Simulation summary

## (0001)-oriented β-Si3N4 with 6.0 OH and 6.0 NH surface species per nm², band of the O-H stretch of hydrogen-bonded OH bonded to Si (9 modes per cell), A_cell = 1.5 nm²
PBEsol results
remark: not checked against measurements; rough, from few k-points
infrared intensity per cell, sum of the two in-plane polarizations: 7900 km/mol

## hydroxylated (101) face of α-cristobalite SiO2 with 4.9 OH nm⁻² present as single silanols, band of the skeletal bend at N bonded to two C and Hf (mixed with the Hf-N stretch of N bonded to two C and Hf; rock of CH3 bonded to N; one mode per cell) at the reacting site after the step O-H* + HfCp(NMe2)3 → O-Hf(C5H5)(NMe2)2* + HNMe2, A_cell = 1.6 nm²
r2SCAN+rVV10 results
remark: not checked against measurements; the product may have lower forms
IR intensity per cell with the field normal to the surface: 0.4 km/mol

## Si(110) with adsorbed H covering the rest of the surface, band of the Si-H stretch of SiH bonded to three Si (2 modes per cell) at the reacting site before the step SiH3* → SiH* + H2(g) (at two bonded surface atoms (Si-SiH3 and Si-H)), A_cell = 1.3 nm²
PBEsol results
remark: not checked against measurements
IR intensity per cell with the field normal to the surface: 14 km/mol

## hydroxylated m-HfO2(-111) surface (OH coverage: 2.3 nm⁻² terminal, 2.3 nm⁻² bridging), band of the O-H stretch of hydrogen-bonded OH bonded to two Hf (the lower in wavenumber of 2 such; one mode per cell) at the reacting site after the step O-H* + MoO2Cl2 → O-MoO2Cl* + HCl, A_cell = 1.3 nm²
rev-vdW-DF2 results
remark: not checked against measurements; the product may have lower forms
IR intensity per cell with the field normal to the surface: 20 km/mol

## bare AlN(10-10), band of the symmetric C-H stretch of CH3 bonded to N (2 modes per cell) at the reacting site after the step SiMe3(NMe2) → SiMe3* + NMe2*, A_cell = 0.9 nm²
PBEsol results
remark: not checked against measurements; the product may have lower forms
IR intensity per cell with the field normal to the surface: 16 km/mol

## InP(100)-(2×2), ending in P dimers with one H each, band of the bend of PH bonded to two In and P (the lower in wavenumber of 2 such; 4 modes per cell), 1.4 nm² cell
rev-vdW-DF2 results
remark: not checked against measurements
IR intensity per cell with the field normal to the surface: 0.1 km/mol

## clean Mo(110), band of the twist of NH2 bonded to two Mo (one mode per cell) at the reacting site after the step NH3 → NH2* + H* (NH3 dissociates at a bond to H), A_cell = 1.1 nm²
PBEsol results
remark: not checked against measurements; the product may have lower forms
IR intensity per cell with the field normal to the surface: 0.1 km/mol

## hydroxylated α-Al2O3(0001), with 15.3 bridging OH per nm², band of the antisymmetric deformation of CH3 bonded to O (mixed with the antisymmetric deformation of CH3 bonded to C; 2 modes per cell) at the reacting site after the step O-H* + Hf(MeCp)2Me(OMe) → O-Hf(MeCp)2(OMe)* + CH4, 1.4 nm² cell
PBEsol results
remark: not checked against measurements; the product may have lower forms
IR intensity per cell with the field normal to the surface: 1.4 km/mol

## Ge(110) with adsorbed H covering the rest of the surface, band of the Ge-H stretch of GeH bonded to three Ge (2 modes per cell) at the reacting site after the step SiH2Cl2(g) → SiHCl2* + H* (at two bonded surface atoms (bare Ge and bare Ge)), A_cell = 1.4 nm²
PBEsol results
remark: not checked against measurements; the product may have lower forms
IR intensity per cell with the field normal to the surface: 16 km/mol

## fluorinated wurtzite ZnO(10-10), with 11.9 F per nm², band of the antisymmetric Zn-O stretch of O bonded to four Zn (mixed with the skeletal bend at Zn bonded to two F and two O; skeletal bend at Zn bonded to F and three O; 8 modes per cell), A_cell = 1.3 nm²
PBEsol results
remark: not checked against measurements
IR intensity per cell with the field normal to the surface: 70 km/mol

## hydroxylated (111) surface of bixbyite In2O3 with a bridging OH density of 3.4 nm⁻², band of the bend of OH bonded to three In (the lower in wavenumber of 2 such; 3 modes per cell) at the reacting site before the step O-H* + HfCl4 → O-HfCl3* + HCl, A_cell = 1.8 nm²
PBEsol results
remark: not checked against measurements; rough, from few k-points
infrared intensity per cell, sum of the two in-plane polarizations: 470 km/mol